Simulation summary

Crystal & System & Method & Remark & Bader atomic charge q(Al) in the electronic ground state [e] & Atoms-in-molecules (AIM) charge on Al with the core vacancy present and its charge counted [e] \\
\hline
bare α-Al2O3(0001) & surface Al atom (bonded to 3 O, and to C of the adsorbate; 0.3 Å above the adsorbate-free surface's top heavy atom) beside reacted CF2 (split into CF (on Al and O) and F (on Al)), coverage 0.73 per nm² & r2SCAN on r2SCAN+rVV10 geometries & other products may be lower & 2.45 & 2.80 \\